Calculated properties

At the r²SCAN+rVV10 level, Ba4Bi2Cd2O10(O2) [Pm] shows a net magnetic moment of 0.00 μB/atom. At the isotropic Eliashberg theory in PBEsol level, ScTi4N5 [I4/m] shows a superconducting temperature by isotropic Eliashberg theory of 6.8 K. According to r²SCAN+rVV10, Cu4Mn13Al11Te32 [P-4] (remark: the magnetic order is undecided) has a largest atomic moment of 4.35 μB, a magnetisation of 0.09 T, a size of the spin polarisation at Fermi level of 87 % and a lead of parallel spins over the best other order of -71 meV per magnetic atom. According to r²SCAN+U, Zn5Ni2O9 [I41/acd] (temperature: 300) has a share of the heat-carrying phonons' scattering that is by four-phonon collisions at 300 K by the Boltzmann equation in r2SCAN+U of 7.0 % and a free path beyond which half of the heat is carried at 300 K by the Boltzmann equation in r2SCAN+U of 41.7 nm.